| formula | case | theory | remark | harmonic wavenumber of the band's lowest mode [cm-1] | harmonic wavenumber of the band's highest mode [cm-1] | harmonic wavenumber (as seen by a field normal to the surface) [cm-1] | harmonic wavenumber (as seen by a field parallel to the surface) [cm-1] |
|---|---|---|---|---|---|---|---|
| (101) surface of α-cristobalite SiO2 with 4.9 Q³ silanols/nm² | band of the Si-O stretch of OH bonded to Si (mixed with the bend of OH bonded to Si; motion of the slab's own bonds; 7 modes per cell) at the reacting site before the step O-H* + Si(nPr)(OMe)3 → O-Si(OMe)3* + C3H8, computational cell 1.6 nm² in area | r2SCAN+rVV10 | such values missed their lab check in r2SCAN+rVV10 | 889 | 956 | 927 | 911 |